Simulation summary

Li3AsO4 (space group I-42m) | r²SCAN | lowest optical phonon frequency at Γ (imaginary shown as negative) 255.1 cm-1 | average high-frequency dielectric constant 2.680 | mean long-wavelength refractive index 1.637 | signed birefringence (nε − nω) 0.009
half-Heusler VRuSb | LDA (remark: doubtful: the gap is so narrow that the bands may be crossed or inverted) | calculated lowest direct bandgap 1.018 eV
TiAgAl5 (space group P4/mmm) | GGA-PBEsol | lowest optical phonon frequency at Γ (imaginary shown as negative) 111.0 cm-1 | phonon-limited basal-plane resistivity at 300 K 26.83 μΩ cm | c-axis ρe-ph at 300 K 34.91 μΩ cm | electron-phonon coupling constant λ 0.400 | electronic mean free path ℓ at 300 K 6.603 nm
SrI2 (space group R-3m) | r2SCAN+rVV10 (remark: without LO-TO splitting) | ω_max(Γ) 135 cm-1
LaMgNi2Ga2 (space group P-3m1), at 6 GPa | BLYP | DOS near EF (about ±0.2 eV) 0.624 states/eV per atom
CoInSi (space group P21/m), +2% biaxial strain parallel to (010) | PET-OMat-S (machine-learned potential) | ΔE vs. the undeformed cell 7.773 meV per atom | mean in-plane stress (negative in compression) 3.702 GPa
PdSi2P3 (space group Imm2) | PBEsol+DMFT | largest lasting magnetic moment of any d shell in the paramagnetic regime 0.006 Bohr magnetons | max. instantaneous d moment 0.751 Bohr magnetons | quasiparticle mass enhancement 1/Z 1.024
Pb5Ge2Si3 (space group Imm2) | HSE06 (remark: doubtful: it includes the strain energy of another functional's geometry) | formation energy 0.3 eV/atom
ordered K0.75Rb0.25I (space group Cmmm) | r2SCAN+D4 | εs 5
Ta4GaSi (space group I422) | WC | DOS near EF (about ±0.2 eV) 0.559 states/eV per atom
MnFe2Si (space group Fm-3m) | HSE06 (remark: doubtful: the cells may be in different spin or electronic states, so their differences needn't come from the stated change) | DOS near EF (about ±0.2 eV) 0.659 states/eV per atom | spin polarization around the Fermi energy -60.35 % | maximum atom-resolved spin moment 3.411 Bohr magnetons
Ga3NPSb (space group P3m1) | GGA-PBEsol (remark: without LO-TO splitting) | ω_max(Γ) 559 cm-1
FeGa2 (space group Fddd) | r²SCAN | hole effective mass mh* harmonically averaged over directions 0.238 m_e | highest Γ-point phonon frequency of the simulation cell 312.8 cm-1
W2Mo (space group Fmmm) | HSE06 (remark: doubtful: it includes the strain energy of another functional's geometry) | formation energy 0.0 eV/atom
orthorhombic ZnSiN2, +1% biaxial strain parallel to (001) | MACE-MPA-0 (machine-learned potential) | ΔE vs. the undeformed cell 2.825 meV per atom | mean in-plane stress (negative in compression) 4.180 GPa
TiRh2Al3 (space group P4/mmm) | HSE06 | DOS near EF (about ±0.2 eV) 0.291 states/eV per atom